Computed values

rhombohedral Cu2MgBa (space group R3m) was studied in r2SCAN+D3(BJ), where its energy of formation equals 0.1 eV/atom.
tetragonal K2Po (space group I4/mmm) was studied in PET-MAD-S 1.6 (machine-learned potential), where its volume equals 48 Å³/atom.
rhombohedral Ir3CoSb4TeSe3 (space group R3) was studied in PET-OMat-S (machine-learned potential), where its shear modulus (Hill average) equals 66.38 GPa, its Young's modulus (Hill average) equals 167.5 GPa, its elastic constant C11 equals 209.2 GPa, its elastic constant C12 equals 80.10 GPa, its elastic constant C13 equals 72.86 GPa and its elastic constant C33 equals 186.3 GPa.
orthorhombic SnGe5Pb2 (space group Cmm2) was studied in PET-OMAD-S (machine-learned potential), where its volume equals 29 Å³/atom.
Within DFT (PBEsol), rhombohedral Ga2PtSr (space group R-3m) is found to have a lowest optical phonon at the zone centre (negative if imaginary) of 66.60 cm⁻¹.
Within DFT (PBEsol), tetragonal Ni5CuLi2 (space group I4/mmm) is found to have a net moment of 0.2 μB/atom.
trigonal Sn3Ge4C (space group P3m1) (uniaxial strain ∥ [0001]: +2%) was studied in DFT (PBEsol) (remark: doubtful), where its density of states within about 0.2 eV of the Fermi level equals 0.166 states/eV per atom.
Within DFT (r2SCAN), monoclinic AgYS2 (space group C2) is found to have a volume of 22 Å³/atom.
Pt4AlGa3Ge4 (space group P-43m) (-2% uniaxial strain along [001]) was studied in DFT (PBEsol), where its volume equals 17 Å³/atom.
Within r2SCAN+D3(BJ), rhombohedral Ga2InB2P5 (space group R3m) (remark: doubtful: it includes the strain energy of another functional's geometry) is found to have an energy of formation of -0.1 eV/atom.
tetragonal Al3N2P (space group I-4m2) was studied in DFT (r2SCAN), where its volume equals 13 Å³/atom.
Within hybrid DFT (HSE06), rhombohedral CrCdF6 (space group R-3) is found to have an energy of formation of -2.5 eV/atom.
trigonal SnAl2Rh2 (space group P-3m1) (keeping the Rh2In2Sn lattice) was studied in DFT (PBEsol), where its lowest optical phonon at the zone centre (negative if imaginary) equals 102.2 cm⁻¹.
Within hybrid DFT (HSE06), TaPtGe (space group P21/m) is found to have a density of states within about 0.2 eV of the Fermi level of 0.284 states/eV per atom.
Within mBEEF, rhombohedral NaCsS (space group R-3m) is found to have an energy of formation of -1.1 eV/atom.
tetragonal HgMgGe2As4 (space group I-4) (uniaxial strain ∥ [001]: +2.4%) was studied in BEEF-vdW, where its energy relative to the unstrained cell equals 1.840 meV/atom and its uniaxial stress, positive in tension equals 0.954 GPa.